DFT results

Compound; Symmetry; System; Theory; Remark; Result
tetragonal AlCo2Zr; I4/mmm, tetragonal; -; LDA; -; "density of states N(E) averaged over approximately EF ± 0.4 eV 0.731 states/eV per atom; spin polarisation near the Fermi level 13.42 %; highest spin moment of any atom 0.404 μB"
ZrNbGe2O8; Immm; at 5 GPa; r2SCAN; -; density of states N(E) averaged over approximately EF ± 0.4 eV 0.138 states/eV per atom
orthorhombic AlAu2BaGe; F222, orthorhombic; -; PBEsol; -; "density of states N(E) averaged over approximately EF ± 0.4 eV 0.454 states/eV per atom; frequency of the highest optical mode at Γ in the computed cell 232.0 cm⁻¹"
hexagonal Ti3AsN2; P6_3/mmc, hexagonal; constrained to the Ti3AuN2 lattice; PBEsol; doubtful: the average over energy may be far from the value at the Fermi level itself, and can even change the other way; density of states N(E) averaged over approximately EF ± 0.4 eV 0.618 states/eV per atom
Be2SnPbSb4; I-4; -; vdW-DF3-opt1; -; "density of states N(E) averaged over approximately EF ± 0.4 eV 0.130 states/eV per atom; energy relative to the composition-weighted average of BeSnSb2 and BePbSb2 in their I-42d forms 1.028 meV atom⁻¹"
tetragonal Ga2AuCu5; I4/mmm, tetragonal; -; PBEsol; -; "density of states N(E) averaged over approximately EF ± 0.4 eV 0.307 states/eV per atom; frequency of the highest optical mode at Γ in the computed cell 240.7 cm⁻¹"
Zr6InGa2N3; C2/m; -; optB86b-vdW; -; density of states N(E) averaged over approximately EF ± 0.4 eV 0.403 states/eV per atom
monoclinic Ni6Ru3WMo2; C2/m, monoclinic; -; PBEsol; -; "density of states N(E) averaged over approximately EF ± 0.4 eV 0.887 states/eV per atom; isotropic shear modulus μ (Hill approximation) 132.5 GPa; VRH-averaged elastic modulus E 343.9 GPa; frequency of the highest optical mode at Γ in the computed cell 259.8 cm⁻¹; energy relative to the composition-weighted average of WRuNi2 and MoRuNi2 in their P4/mmm forms -0.516 meV atom⁻¹; Poisson's ratio (Hill) 0.298"